DFT results

Mn solute at the bcc Mo Σ7 (321)[-111] STGB, substituting for Mo, 1.08 solute atoms per nm²; PBEsol (remark: the functionals differ on the solute's moment); magnetic moment of the Mn solute: 1.16 μB